| compound | space group | method | plasma frequency [eV] | rms Fermi velocity [×10⁵ m/s] | resistivity times mean free path [×10⁻¹⁶ Ω m²] | lowest plasma frequency [eV] | highest plasma frequency [eV] | resistivity times mean free path along best axis [×10⁻¹⁶ Ω m²] |
|---|---|---|---|---|---|---|---|---|
| AuZn3 | P6_3/mmc, no. 194 | DFT (r2SCAN) | 6.88 | 12.4 | 13.2 | 5.23 | 7.57 | 11.3 |
| Pd7BiSb2 | I4/mmm, no. 139 | DFT (r2SCAN) | 3.94 | 4.27 | 16.1 | 3.21 | 4.26 | 13.6 |